- HfGe2TiO8 (Pmm2), +2% uniaxial strain along [010]: optB88-vdW electron effective mass 0.38 m0
- InGaAl2O6 (R3), -2% biaxial strain in the (10-10) plane: DFT (PBE) electron effective mass 0.29 m0
- HfPtSi (F-43m): TASK electron effective mass 1.01 m0
- tetragonal perovskite TiBaO3, -2.4% biaxial strain in the (110) plane: DFT (PBE) electron effective mass 0.62 m0; vs expt.: unstrained TiBaO3 (P4mm): electron mass = 6.5 m_e
- KRbBrI (P4/mmm): PBE+D3 electron effective mass 0.36 m0
- AlGaIn2N4 (Pm): GLLB-SC electron effective mass 0.15 m0
- AlZnScO4 (R3m), -2% biaxial strain in the (0001) plane: DFT (PBEsol) electron effective mass 0.41 m0
- MoWO4 (Cm), at 1 GPa: r2SCAN+rVV10 (remark: doubtful) electron effective mass 0.64 m0
- Al3InN4 (Cm), +1% uniaxial strain along [001], other dimensions held: PBE+D3(BJ) electron effective mass 0.24 m0
- CdZn2Se3 (Cmc21): r2SCAN meta-GGA electron effective mass 0.12 m0
- Mo2SSe3 (P-3m1), +0.75% biaxial strain in the (0001) plane: PBE+D3(BJ) electron effective mass 0.62 m0
- AlInN2 (P3m1), +1% biaxial strain in the (0001) plane, other dimensions held: RPBE+D3 electron effective mass 0.15 m0
- Zn6SSe4Te (P3m1): DFT (PBEsol) electron effective mass 0.09 m0
- Ga5InP3As3 (P3m1): DFT-LDA (remark: doubtful: the gap is so narrow that the bands may be inverted) electron effective mass 0.02 m0
- NbTaLuLaO8 (P2), -2% biaxial strain in the (010) plane: AM05 electron effective mass 2.22 m0
- TiSi3O8 (P-4m2), +1% uniaxial strain along [001]: r2SCAN meta-GGA (remark: doubtful) electron effective mass 3.69 m0
- CdMg6O7 (R-3m): DFT (PBEsol) electron effective mass 0.53 m0
- ZnIn2Se4 (Aem2), -2.4% biaxial strain in the (001) plane: SCAN electron effective mass 0.13 m0
- GeSi11 (P-4m2), +2.4% biaxial strain in the (001) plane: GFN1-xTB (tight binding) (remark: doubtful: the gap is so narrow that the bands may be inverted) electron effective mass 0.39 m0
- Zn3Hg2S4Se (R3m): DFT (PBEsol) electron effective mass 0.06 m0
- Zr3Si3N8 (R-3m), on the lattice of Ge3Si3N8: DFT (PBEsol) electron effective mass 0.42 m0
- CdSnAl4O8 (F-43m): DFT (PBE) electron effective mass 1.02 m0
- Ca4P2O (I4/mmm): WC electron effective mass 0.27 m0
- Li2HfWO6 (C2), -0.8% uniaxial strain along [001]: DFT (PBE) (remark: doubtful) electron effective mass 2.77 m0
- 6H-SiC (P63mc), +2% biaxial strain in the (0001) plane: GLLB-SC electron effective mass 0.47 m0; vs expt.: unstrained SiC (6H, P63mc): electron mass = 0.61 m_e
- HfZr2SiO8 (Cmmm), on the lattice of Zr2TiSiO8: DFT (PBE) electron effective mass 0.85 m0
- TiGe2O6 (C2), -3% uniaxial strain along [001]: optB88-vdW electron effective mass 1.32 m0
- Ge3Si3N8 (Pm), -1% biaxial strain in the (001) plane: DFT (PBEsol) electron effective mass 0.42 m0
- P2S5 (Fdd2): LAK electron effective mass 0.64 m0
- Ti2ZrHfO8 (C2/m), +1% biaxial strain in the (100) plane, other dimensions held: r2SCAN meta-GGA electron effective mass 1.02 m0
- InGa3Se4 (P3m1): DFT-LDA electron effective mass 0.09 m0
- AlLuLa2O6 (P-6m2): AM05 electron effective mass 0.43 m0